gas-phase dissociative ionization e⁻ + PMe2(SiMe3) → PMe2 + SiMe3⁺ + 2 e⁻ | CCSD(T)//ωB97X-D3(BJ) (remark: not checked against measurements) | thermodynamic threshold energy at 0 K 9.35 eV
Si2H6* → SiH3SiH2* + H* on the Si-terminated Mo3Si(110) surface with 3.7 PF3/nm² preadsorbed, lateral cell area: 1.35 nm² | rev-vdW-DF2 (remark: not checked against measurements; the layer rearranges into a higher form than its reference, and a lower one may exist) | ΔrE for separately adsorbed species -0.55 eV
reaction CO* → C* + O* on Si/Ti-terminated C54-TiSi2(131) (axes a < b < c) | harmonic transition-state theory on optB88-vdW//rev-vdW-DF2 (remark: the same calculation in rev-vdW-DF2 missed its lab check on barriers) | log10(kf/s⁻¹) at 200 °C 3.8 | log10(kf/s⁻¹) at 300 °C 5.4 | log10(kf/s⁻¹) at 400 °C 6.5 | log10 γ at 300 °C, γ = reaction probability per gas-surface collision 0.0
amorphous indium gallium zinc oxide with an atomic ratio of In:Ga:Zn = 3:1:1, O atom (bonded to 1 In, 2 Ga and 1 Zn; 2.77 Å from the defect) at interstitial H (charge -1; as H on metal; nearest metals Zn at 1.6 Å, In at 2.0 Å, In at 2.7 Å, Ga at 3.1 Å and In at 3.4 Å) | r²SCAN (remark: not checked against measurements; a learned potential made the glass; usually not the lowest form at this charge; without the cell's charged background, about 0.2 eV higher per unit of positive charge; with the core hole its sign may differ) | initial-state O 1s core-level binding energy shift relative to the O average in the defect-free film 0.02 eV | O 1s binding energy shift in the initial-state approximation, relative to the same atom without the defect -0.19 eV
O vacancy with 2 added H atoms near the monoclinic HfO2(001)/amorphous SiO2 interface, 2.5 Å from interface 1, on the monoclinic HfO2 side | TASK (remark: one site in one model; the passivant doesn't stay bonded at the defect; its depth differs with its charge; the same calculation in HSE06 missed its lab check) | (+4/+2) charge transition level above the VBM of monoclinic HfO2 1.57 eV
ZrB2 [P6/mmm, No. 191], AlB2 structure, under uniaxial tensile stress along [2-1-10] | r²SCAN | tensile stress (true) at 1% extension 5.28 GPa | tensile stress (true) at 2.5% extension 12.6 GPa | tensile stress (true) at 5% extension 23.5 GPa | tensile stress (true) at 7.5% extension 32.7 GPa | tensile stress (true) at 10% extension 40.3 GPa
zinc-blende ZnS(110) with 1 H2S per top Zn (⅓ dissociated into SH and H), surface Zn atom (bonded to 3 S, and to O of the adsorbate; 2.2 Å below the adsorbate-free surface's top heavy atom) beside reacted O3 (split into HO2 (with H from the slab, on S) and HOS (with SH from the slab, on Zn)), adsorbate coverage of 0.82 per nm² | PBEsol ΔSCF on r²SCAN+rVV10 geometries (remark: its lab check passed, but had no case like this; the surface is metastable, as it has a lower form; other products may be lower) | ΔEB(Zn 2p3/2) relative to the substrate line 0.36 eV
clean Rh(111) surface, Pt atom (in C8H13Pt; bonded to 7 C) of the adsorbed product of the step Pt(MeCp)Me3 → Pt(MeCp)Me2* + Me*, adsorbate coverage of 1.01 per nm² | RPBE ΔSCF on r²SCAN+rVV10 geometries (remark: its lab check passed, but had no case like this; its calibration, in a metal, may not carry over; the product may have lower forms; a charge-transfer final state, so the main line may lie higher; about the mean of a spin-split line; less sure for a transition metal in a compound) | Pt 4f7/2 binding energy (referenced to the Fermi level, calibrated to one measured line) 71.44 eV
HfO2 [Pca2_1, No. 29], hafnium-site yttrium neighboring hafnium-site magnesium (YHf–MgHf), energetically preferred configuration in each charge state | r²SCAN (remark: not checked against measurements) | relaxation volume ΔV_rel of the -1 charge state, Fermi energy at the valence band edge 7.4 Å3 | relaxation volume in charge state -1 with the Fermi level at the conduction band minimum 5.6 Å3 | strain derivative of the defect formation energy, dE_f/dε, for biaxial tension in the (001) plane, q = -1, EF at the VBM -48 meV/% | rate of change of formation energy with axial tensile strain, stress applied along [100] only, charge -1, electron chemical potential at the valence band maximum 71 meV/%
a-InGaZnO4, reaction In-O + HCl → In-Cl + H-O of one molecule with one In-O bond, for cleavage of one typical In–O bond of length 2.2 Å, In center bound to 5 O, departing O bound to 2 Zn and 2 In, angles at O of 103°, 104° and 105° to the bond | r²SCAN on r²SCAN+rVV10 geometries (remark: the same calculation in r2SCAN+rVV10 missed its lab check on reaction energies; a learned potential made the glass; other bonds change too; the search is unsure in glasses with a metal; the molecule falls apart with no barrier) | product-state energy with the free molecule plus empty glass as the zero of energy (negative = more stable) 1.16 eV
zinc-blende AlAs [F-43m, No. 216], aluminum-site indium (InAl), zero net charge | PBEsol (partly with r²SCAN force constants) + T-matrix (remark: not checked against measurements) | lowest phonon scattering resonance frequency (sharp or broad) from phase-shift analysis 1.8 THz
wurtzite ZnO [P63mc], Cu on Zn's site next to Li on Zn's site, charge -1, spin 1/2, about Cs symmetry, nucleus: O with 3 Zn at 1.96 to 1.97 Å and 1 Cu at 2.01 Å, 2.01 Å from the atom with the most spin, mean of 2 alike | HSE06 (remark: the sign means little, as η is near 1) | CQ(¹⁷O) 0.61 MHz | η_EFG 0.91